First-principles data

When a freestanding HfO$_{2}$ membrane with (001) faces and 6 cation layers, derived from the polar oIII polymorph (Pca2_1) (polar axis c, 1×2 cell, with 2 × (OH⁻ added on the positive face and H⁺ added on the negative face), doped with 1 N for O and 1 F for O per 52 Å² cell, dopants in the outermost cation layer at the polarization's negative face) is calculated with LDA on r2SCAN+rVV10 geometries (remark: the same calculation in r2SCAN+rVV10 missed its lab check), the segregation energy relative to the middle of the film (negative if favorable) is -1.642 eV per N.

We ran PBEsol on r2SCAN+rVV10 geometries on a freestanding Hf$_{0.5}$Zr$_{0.5}$O$_{2}$ membrane with (001) faces and 6 cation layers, derived from the polar oIII polymorph (Pca2_1) (polar axis c, Hf and Zr in alternate planes, 1×2 cell, with 2 × (OH⁻ added on the positive face and H⁺ added on the negative face), doped with 2 N for O and 1 O vacancy per 53 Å² cell, dopants in the outermost cation layer at the polarization's positive face) (remark: the same calculation in r2SCAN+rVV10 missed its lab check; includes a lasting rearrangement of the host; includes the doped film's leaving its phase with the dopants in the middle) and found that its segregation energy relative to the middle of the film (negative if favorable) is -0.301 eV per N.

When a freestanding ZrO$_{2}$ membrane with (100) faces and 6 cation layers, derived from the polar oIII polymorph (Pca2_1) (polar axis c, 1×2 cell, bare, doped with 2 N for O and 1 O vacancy per 51 Å² cell, dopants in the outermost cation layer) is calculated with one-shot HSE06 on r2SCAN+rVV10 orbitals and geometries (remark: the same calculation in r2SCAN+rVV10 missed its lab check; the doped film is only metastable; the doped film is only metastable with the dopants in the middle), the segregation energy relative to the middle of the film (negative if favorable) is -0.356 eV per N.